r2SCAN predicts that KTaV2O8 [Pnma] has a V/N of 15 A^3/atom.